| Compound | Theory | Remark | Result |
|---|---|---|---|
| TaBr⁻ + Cl dissociation channel of isolated TaClBr⁻ | ωB97M-V//ωB97X-D3(BJ) | not checked against measurements; includes a large, rough spin-orbit shift; a ground state's spin is unsure | ΔE_diss(0 K) 5.41 eV |
| CH2 adsorbed on Mo(110) | rev-vdW-DF2 | - | adsorbate net charge from Bader charge analysis -0.79 e; adsorption-induced work function change at a coverage of one adsorbate per 1.12 nm² -0.21 eV; highest harmonic wavenumber of the adsorbate 2936 1/cm |